orthorhombic EuAg (Pnma) by LDA (VWN) -> density of states within about 0.4 eV of the Fermi level 3.086 states/eV per atom, spin polarisation near the Fermi level 83.08 %, largest spin moment on one atom 6.793 μB
Ta3WCo8 (R3m), no spin by HSE06 -> density of states within about 0.4 eV of the Fermi level 0.726 states/eV per atom
trigonal Nb2W3S2Se8 (P3m1) by LDA -> density of states within about 0.4 eV of the Fermi level 0.463 states/eV per atom
monoclinic Cu2CdSnS3Se (Cc) by optB88-vdW -> density of states within about 0.4 eV of the Fermi level 0.341 states/eV per atom
Sn3Mn3Se2Te4 (P3m1) by HSE06 -> density of states within about 0.4 eV of the Fermi level 0.184 states/eV per atom, spin polarisation near the Fermi level 13.49 %, largest spin moment on one atom 4.489 μB
In3Ga3N3PAs2 (P1), at 4.5 GPa by r²SCAN-L -> density of states within about 0.4 eV of the Fermi level 0.148 states/eV per atom
orthorhombic LaOsAl4 (Pmma) by PBEsol -> density of states within about 0.4 eV of the Fermi level 0.416 states/eV per atom
Sc9In3N2 (P-3m1) by HISS -> density of states within about 0.4 eV of the Fermi level 0.696 states/eV per atom